Simulation summary

## initially bare Cu2O(111), after adsorbing 0.8 HCl per nm², 1.24 nm² cell
r²SCAN+rVV10 results
remark: a rebuilt layer, which a real surface needn't reach; its electronic state is in doubt
mean Bader charge before the modification (lifted surface Cu bonded to 1 Cl of the added atoms): 0.65 e
mean Bader charge after the modification (lifted surface Cu bonded to 1 Cl of the added atoms): 0.60 e
mean length of the intact back bonds to Cu, O before the modification (lifted surface Cu bonded to 1 Cl of the added atoms): 2.088 Å
mean length of the intact back bonds to Cu, O after the modification (lifted surface Cu bonded to 1 Cl of the added atoms): 2.134 Å

## amorphous In-Ga-Zn oxide (In:Ga:Zn = 2:1:2), Zn atom (bonded to 4 O; 3.71 Å from the defect) at an O vacancy holding one H (charge +1; as H on metal; the missing O was bonded to 3 In and 1 Zn; nearest metals In at 1.8 Å, Zn at 2.0 Å, In at 2.2 Å, Ga at 3.5 Å and Zn at 3.7 Å)
r2SCAN results
remark: such values missed their lab check; a learned potential made the glass; includes a lasting rearrangement of the glass
quadrupole coupling C_Q of ⁶⁷Zn: 24.8 MHz
field-gradient asymmetry η: 0.14

## layered hexagonal (held flat) Al0.75Sc0.25N with Mg on 2.08% of the cation sites and Hf on 2.08% of the cation sites, stress-free, one quasi-random Al34Sc12HfMgN48 cell
r²SCAN+rVV10 results
volume per cation site: 21.47 Å³
c/a ratio: 1.254

## Ga-doped polar orthorhombic Hf0.75Zr0.25O2 (Pca2₁) with Ga on 12.5% of cation sites and charge-compensating vacancies on 3.12% of O sites, stress-free, Hf21Zr7Ga4O62 SQS supercell, one configuration
r²SCAN+rVV10 results
remark: not checked against measurements
lattice constant a: 5.243 Å
lattice constant b: 5.007 Å
lattice constant c: 5.051 Å

## amorphous gallium zinc oxide with an atomic Ga:Zn ratio of 1:5, Zn atom (with a share of the trapped electrons; neighbours O at 2.01, 2.04 and 2.05 Å; nearest metal Ga at 2.46 Å; 1.75 Å from the defect) at an O vacancy holding one H (charge -1; as H on metal; the missing O was bonded to 1 Ga and 3 Zn; nearest metals Ga at 1.6 Å, Zn at 1.7 Å, Zn at 2.1 Å, Zn at 2.2 Å and Zn at 3.0 Å)
r²SCAN ΔSCF results
remark: not checked against measurements; a learned potential made the glass; it may ionize in a larger cell; metals trap two of the electrons, and in HSE06 such forms are almost never as stable as charge +1; without the cell's charged background, about 0.2 eV higher per unit of positive charge
core-level Zn 2p binding-energy shift (relative to its element's mean in the defect-free film): -0.38 eV

## homogeneous gas reaction in which RuCl2(CO)2 oxidatively adds H2O to afford RuH(OH)Cl2(CO)2
CCSD(T)//ωB97X-D3(BJ) results
remark: the same calculation in ωB97M-V missed its lab check on transition metals' reaction enthalpies
reaction enthalpy at 298 K: 82.8 kJ/mol

## Al(CH3CH(CH2)CH3)(CH3O)* on D0₂₃-ZrAl3(110) (Al-terminated)
r²SCAN+rVV10//rev-vdW-DF2 results
remark: the same calculation in rev-vdW-DF2 missed its lab check
formation energy (against Al(s), CH4(g), H2O(g) and H2(g)): 1.46 eV

## wet-chemical Si-Ge bond oxidation in SiGe (Si(GeH3)2(OH)-GeH3 cluster) by aqueous H2O2 containing HCl, stepwise oxidation mechanism, with 3 additional explicit waters, etchant as a preformed complex at 1 M
ωB97M-V/SMD//B3LYP-D4 results
remark: this method missed its lab check; a structure keeps a stray imaginary mode
electronic energy of the second transition state relative to the separated reactants (Si-O forms, Ge-O forms, Si-Ge breaks and O-O breaks): 57.9 kJ/mol